DFT results

Crystal  Space group  System  Functional  Remark  ¹⁴N A-tensor eigenvalue of smallest magnitude [MHz]  ¹⁴N HFC principal value Aii (second largest in magnitude) [MHz]  Largest-magnitude principal component of the nitrogen-14 hyperfine interaction [MHz]  Core-polarization correction to the ¹⁴N Fermi-contact hyperfine coupling [MHz]
AlN  -  K substituting for Al (K_Al), charge +1, spin 3/2, about C3v symmetry, nucleus: N with 4 Al at 1.86 to 1.90 Å, 2.77 Å from the atom with the most spin, mean of 6 alike  HSE06  a state with opposed spins is lower; the ground state is unsure  0.62  0.64  3.38  -0.84
wurtzite GaN  P63mc  Cd on Ga's site next to interstitial Li, charge +1, spin 1/2, about Cs symmetry, nucleus: N with 3 Ga at 1.94 to 1.95 Å and 1 Cd at 2.19 Å, with the most spin  HSE06  -  -5.48  -5.52  65.0  -23.9